Simulation summary

| Formula | Symmetry | Case | Functional | Remark | Effective defect formation energy E_f,eff from the local Arrhenius slope of concentration at 300 °C, stoichiometric compound [eV] | E_f^eff (300 °C, 0.2 at.% excess Al) [eV] | E_f^eff (300 °C, 0.2 at.% excess V) [eV] |
|---|---|---|---|---|---|---|---|
| intermetallic Al3V | #139 | vanadium vacancy, tetragonal D0_22-ordered, space group I4/mmm (No. 139) | RPBE + dilute-defect thermodynamics | the same calculation in r2SCAN missed its lab check on diffusion in compounds | 1.17 | 0.00 | 2.05 |